Calculated properties

formula & space group & method & electrical resistivity of a square nanowire 8 nm wide at room temperature [μΩ cm] \\
\hline
Zr$_3$Ge$_2$ & P4/mbm & GGA-PBEsol & 42.0 \\
AgBr$_2$ & C2/m & GGA-PBEsol & 104.4 \\
CuAsSe & Pmn2$_1$ & GGA-PBEsol & 42.9 \\
Ti$_{10}$Ga$_3$As$_3$ & P-62m & GGA-PBEsol & 49.9 \\
Ba$_2$PtIn$_3$ & Cm & GGA-PBEsol & 74.5 \\
W$_2$AlSi$_3$ & P4mm & GGA-PBEsol & 35.5 \\
Sn$_5$SbTe$_4$ & I4/mmm & GGA-PBEsol & 94.7 \\
LiBa$_2$Rh & R3m & GGA-PBEsol & 96.1 \\
rock salt HfN & Fm-3m & GGA-PBEsol & 16.9 \\
La$_3$CoZn & C2/m & GGA-PBEsol & 142.6 \\
ZrTiTe4 & P2/m & GGA-PBEsol & 59.9 \\
Zr$_5$Te$_4$ & I4/m & GGA-PBEsol & 97.4 \\